## aqueous conversion of [Ce(C3H6NO3)(H2O)6]²⁺ (capped square antiprismatic, doublet, ligand bound by 1 alcohol OH, 1 amine N and 1 carboxyl O, protonated at coordinated alcohol O) to [Ce(C3H6NO3)(H2O)5]²⁺ (dodecahedral, doublet, ligand bound by 1 alcohol OH, 1 amine N and 1 carboxyl O, protonated at coordinated alcohol O), balanced by liquid water; ligand, in any protonation state: L-serinate
LC-ωPBE-D3(BJ)/SMD//B3LYP-D4 with no outer waters results
remark: not checked against measurements
Gibbs energy change under standard-state conditions at 25 °C: -2.6 kJ/mol

## aqueous conversion of [TiO(C2H3NO2)(OH)2]²⁻ (distorted square pyramidal, singlet, ligand bound by 1 O on N and 1 carbonyl O) to [TiO(C2H4NO2)(OH)3]²⁻ (octahedral, singlet, ligand bound by 1 O on N and 1 carbonyl O, protonated at amide N), balanced by liquid water; ligand, in any protonation state: acetohydroxamate
PBE0-D3(BJ)/SMD//B3LYP-D4 with no outer waters results
remark: not checked against measurements
Gibbs energy change under standard-state conditions at 25 °C: 28.5 kJ/mol

## aqueous conversion of [Mn(C3H2O4)(OH)(H2O)3]⁻ (trigonal bipyramidal, sextet, ligand bound by 1 carboxyl O) to [Mn(C3H2O4)(OH)(H2O)]⁻ (tetrahedral, sextet, ligand bound by 2 carboxyl O), balanced by liquid water; ligand, in any protonation state: malonate
PBE0-D3(BJ)/SMD//B3LYP-D4 with no outer waters results
remark: not checked against measurements
Gibbs energy change under standard-state conditions at 25 °C: -16.1 kJ/mol

## the aqueous conversion of [Cd(C6H4O2)(OH)(H2O)]⁻ (roughly tetrahedral, singlet, ligand bound by 2 phenolic O) to [Cd(C6H4O2)(OH)]⁻ (trigonal planar, singlet, ligand bound by 2 phenolic O), balanced by liquid water; ligand, in any protonation state: catecholate
LC-ωPBE-D3(BJ)/SMD//B3LYP-D4 with no outer waters results
remark: not checked against measurements
Gibbs energy change under standard-state conditions at 25 °C: -5.1 kJ/mol